Computed values

PBE+D3(BJ) predicts that trigonal HfSSe (P3m1, #156) (+1.5% (0001) biaxial strain) has a V/N of 23 Å^3/atom.
DFT (r2SCAN) gives tetragonal BiYO2Te (I4mm, #107) a formation energy of -2.1 eV atom⁻¹.
PBE+U predicts that CrMnO3F2 (Cmcm) has a unit cell dimension a of 3.325 Å, a b lattice parameter of 10.69 Å and a cell length c of 10.47 Å.
DFT (r2SCAN) gives monoclinic HfMn3Fe3SiGe5 (P2, #3) (+1.6% (100) biaxial strain) a magnetization M of 1.0 μB per atom.